Computed values

formula, theory, superconducting transition temperature from anisotropic Eliashberg theory with the r2SCAN functional [K]
AlB2-type yttrium diboride, anisotropic Eliashberg theory in r2SCAN, 1.1